We ran DFT (r2SCAN) on a V_Al^{0} center (next to 6 Al, 6 Rh and 2 Ru) in orthorhombic RuRh3Al4 intermetallic in Pmmm, No. 47 (cell size N_atoms = 32) and found that its mean density of states in a window of roughly ±0.4 eV centred on EF is 0.346 states/eV per atom. When the rutile MoO2(101) surface (7.8 Å slab) is calculated with vdW-DF2, the mean density of states in a window of roughly ±0.2 eV centred on EF is 0.553 states/eV per atom, the spin polarization ratio near the Fermi energy is 24.09 % and the maximum local spin moment is 0.813 Bohr magnetons. We ran r2SCAN+D3(BJ)-ATM on a V_Y^{0} center (4-fold site) in tetragonal Y5InGa2 intermetallic in I4/mcm, No. 140 (32-atom supercell, referenced to the pure elements) and found that its ΔEf is 1.81 eV. When a Ni_Ag center (next to 6 Ag, 4 Au and 2 Pt) in orthorhombic PtAuAg2 intermetallic in Pmm2, No. 25 (1 out of 16) is calculated with hybrid DFT (HSE06), the mean density of states in a window of roughly ±0.4 eV centred on EF is 0.305 states/eV per atom. When Li substituting for Ag in Pd5Au2Ag in Pbam (1 in 4) is calculated with DFT (r2SCAN), the substitution energy is -1.00 eV. When a sheet of monoclinic AsS2 in C2, No. 5 (3L) is calculated with HSE06+D3, the effective mass of electrons is 0.95 m₀. When TiNi2 in P63/mmc is calculated with DFT (r2SCAN), the cell volume per atom is 12.2 A^3/atom. We ran OFR2 on F substituting for O (6-fold site) in Ba2HoTaO6 in I4/m (16.7% F) and found that its calculated largest eigenvalue gap in the neighborhood of the Fermi level is 1.083 eV and its calculated occupied-unoccupied gap is 0.000 eV. We ran DFT-PBEsol on an As_Sb center (site 2 of 3) in monoclinic Y6Sb5Se in C2/m, No. 12 (1 out of 15) and found that its mean density of states in a window of roughly ±0.4 eV centred on EF is 0.230 states/eV per atom. We ran DFT (r2SCAN) on the trigonal platinum silver telluride Pt2AgTe3(0001) surface in P-3m1, No. 164 (5.2 Å slab) and found that its calculated E_gap is 0.55 eV. We ran SevenNet-0 (machine-learned potential) on the triclinic LaSeO3F(010) surface in P-1, No. 2 (13.4 Å slab) and found that its γ_surf is 0.45 J m⁻². When trigonal silver indium selenide AgInSe2 in P3m1, No. 156 is calculated with DFT (r2SCAN) (remark: doubtful), the average vF is 2.777 10⁵ m/s. When O substituting for N (next to 3 Ga and 3 In) in Sc3In2GaN6 in P-3m1 (1 in 18) is calculated with DFT (r2SCAN), the substitution energy is -2.67 eV. We ran vdW-DF3-opt1 on a V_Ti^{0} center in tetragonal Al2CuIr2FeTi2 in P-4m2, No. 115 (cell size N_atoms = 32) and found that its mean density of states in a window of roughly ±0.4 eV centred on EF is 0.450 states/eV per atom. We ran DFT-PBEsol on the (111) surface of CrCo3 in Pm-3m (8.0 Å film) (remark: doubtful) and found that its magnetic moment per atom is 0.34 μ_B/atom. We ran r2SCAN+SOC on a (100) slab of tetragonal HfPtPdCu intermetallic in I-4m2, No. 119 (5.9 Å slab) and found that its mean density of states in a window of roughly ±0.2 eV centred on EF is 0.782 states/eV per atom. We ran DFT (r2SCAN) on a Ta_Zr center (site 1 of 2) in trigonal ordered Hf0.6Zr0.4Se1.2Te0.8 in P3m1, No. 156 (1 out of 6) (remark: doubtful: it includes the strain energy of another functional's geometry) and found that its substitution energy is 2.30 eV. We ran BEEF-vdW on a Ga_Si center in tetragonal yttrium rhenium silicide YRe4Si2 in P42/mnm, No. 136 (1 out of 8) and found that its mean density of states in a window of roughly ±0.4 eV centred on EF is 0.477 states/eV per atom. When the cubic tantalum manganese silicide TaMn2Si(110) surface in Fm-3m, No. 225 (8.2 Å slab) is calculated with hybrid DFT (HSE06) (remark: doubtful: it includes the strain energy of another functional's geometry), the γ_surf is 1.39 J m⁻². We ran DFT (LDA) on Sb2SnTe3Se2 in P1 and found that its calculated E_gap is 0.85 eV. We ran r2SCAN+rVV10 on a Zr_Ta center in rhombohedral tin bismuth tantalum oxide Sn2BiTaO6 in R3, No. 146 (1 out of 4) and found that its cell length a is 5.545 Å, its lattice parameter c is 19.53 Å, its ⟨d⟩ from the doped site to its 6 NNs is 2.107 Å and its volume change per atom is -1.894 %. We ran hybrid DFT (HSE06) on a (101) film of Nb5Al3 (about 11 Å thick, with Hf for the outermost Nb) and found that its vacuum work function is 3.93 eV. We ran DFT (r2SCAN) on a (100) slab of tetragonal ZrTiZnGa intermetallic in I-4m2, No. 119 (6.2 Å slab) and found that its vacuum work function is 3.85 eV. We ran DFT (LDA) on the rutile IrO2(101) surface (12.9 Å slab) and found that its vacuum work function is 5.62 eV.